We ran a mean-field microkinetic model on r²SCAN+rVV10//rev-vdW-DF2 (worse than guessing on published processes) on thermal ALD of Al3Ti on Al-terminated Al3Ti(110) from Ti(CH3CH(CH3)O)4, then Al(CH3CH(CH2)CH3)3 (doses: 10 Pa for 2 s then 100 Pa for 10 s, with 5 s purges) (remark: this model missed its lab check; the model has no sink for the precursor's carbon, so any that stays limits growth; saturation is unsure, as dense layers rebuild the surface; the cycles deposit an excess of the co-reactant's metal, with solid Al2O3 favoured; the co-reactant alone keeps depositing its own metal) and found that its net areal density of Al atoms added per cycle at 400 °C is 70 atoms/nm² and its net areal density of Ti atoms added per cycle at 400 °C is 0.00 atoms/nm².